First-principles data

At the optB88-vdW level, a (010) slab of Y2IrSi [Amm2] (6.2 Å slab) shows a work function φ of 3.3 eV.